DFT results

methylated amorphous SiO2 as a model for SiOCH, with 2.8 Si–CH3 nm⁻² and 1.4 OH nm⁻², SiCl4 adsorbed, 1.45 nm² cell / r2SCAN+rVV10 (remark: one patch of a glass that a learned potential made; the slab may have a lower form) / shortest Cl–H distance between the molecule and the surface (Cl in the molecule, H in the surface) 2.40 angstrom / total Bader charge of the adsorbed molecule 0.02 e